Formula & Space group & Case & Method & Remark & Result \\
\hline
B-Nb2O5 & C2/c & substitutional Ge on the Nb site & DD-RSH-CAM & - & distance between Ge and its nearest neighbor O in the +1 charge state 1.76 Å; Ge dopant offset from the lattice site at q = +1 0.24 Å; distance between Ge and its nearest neighbor O in the 0 charge state 1.86 Å; Ge dopant offset from the lattice site at q = 0 0.25 Å; distance between Ge and its nearest neighbor O in the -1 charge state 1.81 Å; Ge dopant offset from the lattice site at q = -1 0.15 Å \\
ferroelectric LiTaO3 & - & substitutional Ge on the Li site & DD-RSH-CAM & this charge state isn't settled & distance between Ge and its nearest neighbor O in the +3 charge state 1.87 Å; Ge dopant offset from the lattice site at q = +3 0.23 Å; distance between Ge and its nearest neighbor O in the +1 charge state 2.19 Å; Ge dopant offset from the lattice site at q = +1 0.08 Å \\
ZnInGaO4 & R3m & Ge on Zn's site & DD-RSH-CAM & - & distance between Ge and its nearest neighbor O in the +2 charge state 1.77 Å; Ge dopant offset from the lattice site at q = +2 0.02 Å \\
hafnium zirconium oxide (HfZrO4) & P-1 & substitutional Ge on the Zr site, alloy with ordered site occupancies & r²SCAN & - & distance between Ge and its nearest neighbor O in the +2 charge state 1.85 Å; Ge dopant offset from the lattice site at q = +2 0.45 Å; distance between Ge and its nearest neighbor O in the +1 charge state 1.86 Å; Ge dopant offset from the lattice site at q = +1 0.35 Å; distance between Ge and its nearest neighbor O in the 0 charge state 1.87 Å; Ge dopant offset from the lattice site at q = 0 0.22 Å \\
bixbyite In2O3 & - & substitutional Ge on the In site, at the 8a Wyckoff position with 6 O nearest neighbours, average distance 2.18 Å & HSE06 & - & distance between Ge and its nearest neighbor O in the +1 charge state 1.95 Å; Ge dopant offset from the lattice site at q = +1 0.00 Å \\
C-type Dy2O3 & - & substitutional Ge on the Dy site, at the 8a Wyckoff position with 6 O nearest neighbours, average distance 2.28 Å & HSE06 & - & distance between Ge and its nearest neighbor O in the +1 charge state 1.97 Å; Ge dopant offset from the lattice site at q = +1 0.00 Å; distance between Ge and its nearest neighbor O in the -1 charge state 2.03 Å; Ge dopant offset from the lattice site at q = -1 0.25 Å \\
tetragonal ZrO2 & - & substitutional Ge on the Zr site & r²SCAN & this charge state isn't settled & distance between Ge and its nearest neighbor O in the +4 charge state 1.82 Å; Ge dopant offset from the lattice site at q = +4 0.05 Å; distance between Ge and its nearest neighbor O in the +2 charge state 1.81 Å; Ge dopant offset from the lattice site at q = +2 0.05 Å \\